DFT results

Formula  Space group  Case  Method  Remark  Result
the gas-phase reaction [MoCl4]2 → 2 MoCl4  -  -  a collision-limit estimate on PBE0-D3(BJ)  not checked against measurements; a ground state's spin is unsure; at the collision or kT/h limit  upper-limit estimate of log10(k_∞ / s⁻¹) at T = 300 °C 13.1
rutile (TiO2)  -  Fe substituting for Ti (Fe(Ti)), charge 0, spin 2, about D2h symmetry, nucleus: O with 1 Fe at 1.87 Å and 2 Ti at 1.94 to 2.07 Å, 1.87 Å from the atom with the most spin, mean of 4 alike  DFT-HSE06  -  net p-electron spin within the atom's projector augmented-wave sphere 0.022 electrons
clean (110) facet of W  -  reaction Hf(MeCp)2Me(OMe) → C14H19HfO* + H* (by C-H scission; Hf(MeCp)2Me(OMe) = methoxo(methyl)bis(methylcyclopentadienyl)hafnium) at a full inhibitor layer of acetic acid (bound by AcOH → C2H3O2* + ½ H2; 7.4 per nm²), less one molecule per cell,, simulation cell cross-section 1.48 nm²  r2SCAN+rVV10  an unconfirmed saddle  Bader charge on the reacting C atom in the transition state -0.07 e; Bader charge on the reacting H atom in the transition state -0.23 e
tetragonal GeO2  -  O vacancy defect adjacent to N substituting for O (Vac(O)–N(O)), lowest-energy structure taken separately for each charge  DD-r2SCAN  the supercell may bias an open shell's anisotropy; not checked against measurements  P_min (q = +2, E_F at VBM), lowest principal value of the elastic dipole tensor P_ij (P > 0 for expansion) -1.8 eV; intermediate principal component of the defect elastic dipole in charge state +2, Fermi energy at the valence-band maximum, positive for a defect that expands the host 12.4 eV; largest principal value of the elastic dipole tensor in charge state +2 with the Fermi level at the VBM (positive for lattice expansion) 15.4 eV
H interstitial in amorphous Ga-Zn-O (Ga:Zn = 2:1)  -  -  HISS  a learned potential made the glass; not checked against measurements; leaves out levels buried in the valence band; some of its traps are shallow in r2SCAN, and may ionise in a larger cell  standard deviation over sites of the filled Kohn-Sham defect level (charge -1, as a hydroxyl beside two trapped electrons) 0.54 eV
substitutional F at the O site in a-InGaZnO with In:Ga:Zn = 1:1:2  -  on O site, pre-defect bond distances 1.97 Å to Zn and 2.12/2.17/2.30 Å to In, E_C − E_F = 0, w.r.t. ½F2 and ½O2  DFT-HSE06  a learned potential made the glass; not checked against measurements; one site in one model; includes a lasting rearrangement of the glass  energy required to form the defect in charge state -1 -0.24 eV
diamond cubic Si  -  interstitial Cr adjacent to a C substitutional (Cr(i)–C(Si)), charge 0, spin 2, about Cs symmetry, nucleus: Si with 4 Si at 2.31 to 2.39 Å and 1 Cr at 2.57 Å, 2.57 Å from the atom with the most spin  r2SCAN on HSE06 geometries  the isotropic part lacks core polarization  isotropic hyperfine interaction with the ²⁹Si nucleus 7.36 MHz; ²⁹Si dipolar hyperfine coupling T (A∥ = a_iso + 2T) 0.43 MHz
amorphous WO3 with 4.1 OH per nm² (a model of tungsten's native oxide)  -  reaction [C4H9S]* + MoO2Cl2 → Cl* + [C4H9S]MoO2Cl at a full inhibitor layer of butanethiol (bound by BuSH + OH* → C4H9S* + H2O; 4.1 per nm²), less one molecule per cell,, 1.46 nm² cell  HSE06-D3(BJ)//r2SCAN+rVV10  not checked against measurements; one patch of a glass that a learned potential made; other bonds change too; the separated products may be too high  reaction energy between isolated reactants and isolated products 0.07 eV
dissociation of adsorbed CH3C(CH3)C(CH3)CH3 into adsorbed CH3C(CH2)C(CH3)CH3 and adsorbed H on the Ru/Si-terminated (110) surface of CsCl-type RuSi  -  -  rev-vdW-DF2  -  transition-state C–H bond length for the bond being broken 1.66 Å; imaginary frequency of the transition state (magnitude, rigid slab) 786 cm^-1; total net Bader charge of the adsorbed species in the TS geometry -0.21 e; ΔE_ZPE‡ for the forward reaction -0.13 eV
densified SiO2 glass  -  one CH4 molecule, lowest-energy interstitial site of one cell, centre 2.97 Å from the nearest pristine host atom, shortest contact with the host H···O 2.52 Å, static configuration  r2SCAN+rVV10  the glass is a bond-switching model  guest harm. vib. freq. (7th highest, glass fixed) 1320 cm^-1; guest harm. vib. freq. (8th highest, glass fixed) 1300 cm^-1; guest harm. vib. freq. (9th highest, glass fixed) 1300 cm^-1; guest harm. vib. freq. (10th highest, glass fixed) 280 cm^-1; guest harm. vib. freq. (11th highest, glass fixed) 200 cm^-1; guest harm. vib. freq. (12th highest, glass fixed) 180 cm^-1
single Ru atom on freestanding monolayer h-BN with one B vacancy  -  at the saddle point for penetration through the sheet  r2SCAN+rVV10  -  vertical distance from the sheet midplane 0.05 Å; net Bader charge of Ru 1.00 e; Hirshfeld-partitioned spin magnetization on Ru 0.78 μ_B; net spin magnetization 1 μ_B; minimum Ru–N distance 1.82 Å; deformation energy of the sheet 0.88 eV
amorphous phase of In-Ga-Zn-O with 3:1:2 cation stoichiometry  -  O atom (neighbours Zn at 1.96 Å (which has 5 O), In at 2.05 Å (5 O), In at 2.07 Å (5 O)), quenched, defect-free, sample ID 4, 1 eV broadening applied, energy calibrant: measured ZnO peak  r2SCAN with a full core hole  not checked against measurements; a learned potential made the glass  O K-edge XAS peak cross-section (1st of 3 peaks) 0.63 Mb; maximum cross-section σ_max of O K-edge absorption peak 2 of 3 0.85 Mb; O K-edge XANES intensity at the top of peak 3 of 3 (as a cross section) 0.63 Mb
4H-SiC  P63mc  Rh on Si's site, on the 2b site with 4 C neighbours at a mean 1.89 Å  r2SCAN with HSE06 band edges  -  ZPL position for hole capture by a center of charge 0 1.76 eV; reorganization energy for hole capture by the q = 0 defect 0.27 eV; ⟨ħω⟩ (h⁺ capture, initial q = 0) 83 meV; lower-bound Huang-Rhys factor for capture of a hole by the defect with charge 0 3.3; classical barrier ΔE_b for non-radiative hole capture in the 0 charge state 2.01 eV; emission FWHM at 300 K for hole capture in charge state 0 0.37 eV
Ti(0001) with 5.1 Cl per nm² on its terrace  -  etch step *TiCl + *Cl → TiCl2(g) (the Ti is an adatom, and takes Cl from the terrace), 1.19 nm² cell  RPBE//r2SCAN+rVV10  not checked against measurements; its electronic state is in doubt; r2SCAN+rVV10's magnetism here may be an artefact  E_rxn to the adsorbed product state -0.17 eV; E_rxn to the adsorbed product (lowest-energy configuration found) -0.27 eV
tetragonal (P42/nmc) phase of ZrO2 doped with Tm on 18.8% of cation sites, with 4.69% of the O sites vacant for charge compensation  -  fully relaxed, single Zr26Tm6O61 SQS  DFT (LDA)  not checked against measurements; the tetragonal cell is distorted, and is tetragonal only on average; nearer to cubic than to tetragonal  shortest lattice parameter of the pseudocubic cell 5.072 Å; middle pseudocubic lattice parameter 5.074 Å; largest of the three pseudocubic cell lengths 5.076 Å
Cu(dmap)2 adsorbed on Al-terminated θ-CuAl2(001) precovered with 1.6 dmap per nm²  -  1.83 nm² cell, dmap: 1-dimethylamino-2-propoxide  rev-vdW-DF2  the layer rearranges into a higher form than its reference, and a lower one may exist  max. C-N bond length (adsorbate) 1.49 Å; d(Cu–N) in the adsorbate 2.16 Å
hafnium zirconium oxide (HfZrO4)  Pc, monoclinic  Hf vacancy defect (Vac(Hf)), polar orthorhombic phase, Hf and Zr in alternate (001) planes, charge -3, spin 1/2, about C1 symmetry, nucleus: Zr with 7 O at 2.00 to 2.31 Å, 2.14 Å from the atom with the most spin  r2SCAN on HSE06 geometries  this charge is never the stable one; the isotropic part lacks core polarization; in a test radical the isotropic part was over 25% off the all-electron value  ⁹¹Zr anisotropic hyperfine coupling constant b (A∥ = a + 2b) -0.85 MHz
Al(C2H5)3Cl* + Rh(PF3)2* → Al(C2H5)2Cl* + Rh(C2H5)(PF3)2* on RhAl(110) (Al/Rh termination)  -  -  rev-vdW-DF2  this method puts whole depositions too far uphill  surface reaction energy ΔE, each adsorbate in its own cell -0.41 eV
clean a-InGaZnO4 slab  -  O atom (bonded to C; one of 5 alike) of intact adsorbed Mo(CO)6, 0.86 nm⁻² coverage  HSE06 ΔSCF on r2SCAN+rVV10 geometries  not checked against measurements; one small patch, and a learned potential made the glass  core-level O 1s binding-energy shift (relative to O bonded to C in gaseous hexacarbonylmolybdenum) -0.06 eV
missing O atom near the interface of amorphous HfO2 with amorphous InGaZnO4  -  d = 0.1 Å from interface 2 into a-InGaZnO4, first shell 2 Hf / 1 In / 1 Zn, E_F = E_V (a-InGaZnO4), μ ref. O2 molecule  DFT-r2SCAN  one site in one model; a nearby site is lower; a lower state of another sort isn't counted; a lower structure may be missing; not checked against measurements  formation energy of the +2 charge state -0.25 eV
gas-phase reaction Al(C2H5)2Cp → AlH(C2H5)Cp + C2H4  -  -  transition-state theory on PBE0-D3(BJ) with Lindemann falloff  the same calculation in ωB97M-V missed its lab check on main-group rates  log10 of the first-order rate constant in s⁻¹ at 300 °C under 100 Pa of N2 -1.5
gas-phase reaction Zr(NMe2)4(py) → Zr(NMe2)4 + pyridine  -  py: pyridine  PBE0-D3(BJ)  not checked against measurements  bond dissociation energy at 298 K (as an enthalpy) 56.2 kJ mol⁻¹; ΔS of reaction at T = 298 K and p = 1 bar 180 J/(mol K)
amorphous gallium zinc oxide with an atomic Ga:Zn ratio of 1:1  -  O atom (bonded to 2 Ga and 2 Zn; to 2 Ga and 1 Zn without the defect; 2.82 Å from the defect) at an O vacancy (charge +2; the missing O was bonded to 1 Ga and 3 Zn; nearest metals Zn at 2.0 Å, Zn at 2.3 Å, Zn at 2.5 Å, Ga at 3.2 Å and Ga at 3.2 Å)  LAK on r2SCAN geometries  such values missed their lab check; a learned potential made the glass; includes a lasting rearrangement of the glass  oxygen-17 quadrupolar coupling C_Q -3.44 MHz
gaseous MoF5(SH)⁻  -  doublet, anion of: pentafluoro(sulfanyl)molybdenum  ωB97X-D3(BJ)  -  maximum Hirshfeld net spin (α − β) at any one fluorine centre 0.07; Hirshfeld spin population on the sulfanyl ligand 0.01